{"compound": "amorphous phase of InGaZnO4 (270 K/ps quench)", "system": "O atom (bonded to 2 Ga and 1 Zn at 1.84 to 1.94 Å), pristine, quenched model 6", "method": "r2SCAN with semicore states", "remark": "such values missed their lab check; a learned potential made the glass", "C_Q(¹⁷O) [MHz]": 5.53}
{"compound": "amorphous In-Ga-Zn-O (In:Ga:Zn = 2:1:1)", "system": "O atom (bonded to 1 In and 3 Zn; 3.29 Å from the defect) at interstitial H (charge -1; as a hydroxyl; nearest metals Zn at 2.5 Å, Zn at 2.6 Å, In at 2.6 Å, In at 2.8 Å and Ga at 2.8 Å)", "method": "LAK on r2SCAN geometries", "remark": "such values missed their lab check; a learned potential made the glass; metals trap two of the electrons, and in HSE06 such forms are almost never as stable as charge +1; includes a lasting rearrangement of the glass", "C_Q(¹⁷O) [MHz]": -2.05}